Calculated properties

Q: What does r2SCAN give for KF (potassium fluoride) (Fm-3m)?
A: The percentage of the positive CTE contribution offset by negative-Grüneisen modes at 300 K (r2SCAN) is 5 %.